When a vacancy of C in 4H-SiC (space group P63mc) (4H polytype, charge -1, spin 1/2, on the quasi-cubic site of C, about Cs symmetry) is calculated with PBEsol on HSE06 geometries, the net spin on all the C atoms is 0.32 electrons and the net spin on all the Si atoms is 0.68 electrons.